First-principles data

formula & space group & system & theory & result \\
\hline
Rh2Co12NiPt & I4/mmm & - & N12 & net magnetization 1.32 μ_B/atom \\
Ba2LuWO6 & Fm-3m & yttrium-on-lutetium substitution (YLu), 1 in 4 & HSE06 & DOS near EF (about ±0.4 eV) 0.262 states/eV per atom \\